First-principles data

| compound | space group | theory | energy of mixing ΔE_mix (reference states: HgZnSe2 and CdZnSe2, both in space group Pmn21) [meV atom⁻¹] |
|---|---|---|---|
| CdHgZn2Se4 | Pm | HSE06 | -0.205 |